Computed values

Crystal & Space group & Method & Result \\
\hline
Cu$_2$OF$_2$ & Fddd, #70 & r2SCAN meta-GGA & c-axis hole mass m$_h$,c 2.5 m_0; effective mass of holes in the b direction 2.7 m_0; m*$_h$,a 11 m_0 \\
Sc$_5$ZnGa$_3$ & P6$_3$/mcm, #193 & r2SCAN meta-GGA & magnetic moment 0.00 μB per atom \\
CsCeO(AsO$_4$) & C2/c, #15 & r2SCAN meta-GGA & E$_g$ (r2SCAN, no SOC) 2.18 eV \\
NaBaRu$_2$O$_8$ & C2/m, #12 & r2SCAN meta-GGA & mean atomic volume 16.4 A^3/atom \\
MoO$_2$(OH)$_2$·H$_2$O & Pc, #7 & r2SCAN+SOC & valence-band spin-splitting energy 2 meV; spin-splitting energy ΔE (CB) 53 meV; SOC-induced spin-splitting parameter α (conduction band) 0.23 eV Å \\
La$_4$NiIr$_2$ & C2/m, #12 & r2SCAN meta-GGA & imaginary part of the interband dielectric function at 0.5 eV 47; imaginary part of the interband dielectric function at 0.75 eV 34; imaginary part of the interband dielectric function at 1 eV 31; imaginary part of the interband dielectric function at 1.25 eV 25; imaginary part of the interband dielectric function at 1.5 eV 19; imaginary part of the interband dielectric function at 2 eV 15 \\
CoAlO$_3$ & R$\bar{3}$, #148 & r2SCAN+SOC & valence-band spin-splitting energy 0.00 meV; k-linear spin-splitting coefficient of the valence band 0.00 eV Å; spin-splitting energy ΔE (CB) 0.00 meV; SOC-induced spin-splitting parameter α (conduction band) 0.00 eV Å \\
MnCo$_2$ & Cmcm, #63 & r2SCAN meta-GGA & EFG V$_{zz}$ (Mn) 0.60 ×10²¹ V/m²; quadrupole asymmetry parameter for manganese 0.10; magnitude of the Mn quadrupole coupling constant 4.76 MHz; highest zero-field quadrupole resonance frequency of the Mn nuclei 1.43 MHz \\
La$_4$SbP$_2$Se & P2/m, #10 & r2SCAN+rVV10 & heat of formation -1.89 eV atom⁻¹ \\
AgBiF$_5$ & C2/c, #15 & r2SCAN meta-GGA & largest magnetic moment from the spin density integrated over an atomic sphere 0.45 μ_B \\
ordered CdTe$_{0.875}$Se$_{0.125}$ & F$\bar{4}$3m, #216 & r2SCAN+rVV10 & incompressibility 44 GPa \\
Ag3Au4Zn4 & P-1 & r2SCAN meta-GGA & avg. Bader charge (Ag) 0.06 e; avg. Bader charge (Au) -0.55 e; avg. Bader charge (Zn) 0.51 e \\